DFT results

cadmium zinc sulfide Cd2Zn3S5 in #5, (100) surface plane, 13.2 Å thin film by DFT-HSE06 -> calculated band gap Eg 2.15 eV
FeSi2 in P4/mmm, (110) surface, 11.4 Å film by DFT-HSE06 -> calculated band gap Eg 0.00 eV; vs measured: FeSi2 (β, Cmce): band gap 0.83 eV (single crystal, indirect, p-type, extrapolated to 0 K, exciton binding energy of 12.6 meV assumed, optical absorption)
lanthanum platinum iodide LaPtI in #164 by HSE06+D3 -> calculated band gap Eg 1.38 eV
La-Pd-Au-In compound LaPdAuIn in #160 by DFT-HSE06 -> calculated band gap Eg 0.00 eV